Task: estimate the r2SCAN meta-GGA result for ordered CdSe$_{0.25}$S$_{0.75}$ (space group Pmn2$_1$, no. 31).
Answer: bulk modulus B$_0$ 58 GPa

Q: What does r2SCAN meta-GGA give for MgMnFe (space group Amm2, no. 38)?
A: The bulk modulus B$_0$ is 67 GPa.

Task: estimate the r2SCAN meta-GGA result for Al10 Re2 Th1 (space group No. 63).
Answer: bulk modulus B$_0$ 128 GPa

Task: estimate the DFT (PBEsol) result for Sc$_6$CdTe$_2$ (space group Pnma, no. 62).
Answer: bulk modulus B$_0$ 71 GPa

Task: estimate the r2SCAN+U result for AlTi$_2$O$_5$ (space group Cmcm, no. 63).
Answer: bulk modulus B$_0$ 201 GPa

Q: What does r2SCAN meta-GGA give for Sr$_5$Zn$_6$ (space group Cmmm, no. 65)?
A: The bulk modulus B$_0$ is 28 GPa.

Task: estimate the r2SCAN meta-GGA result for alpha-PbO2 (space group Pbcn).
Answer: bulk modulus B$_0$ 125 GPa
In experiments on PbO2 (Pbcn), the bulk modulus is 141 GPa (II).

Task: estimate the r2SCAN meta-GGA result for Sr$_2$Ag$_5$Cd$_5$ (space group Cmmm, no. 65).
Answer: bulk modulus B$_0$ 59 GPa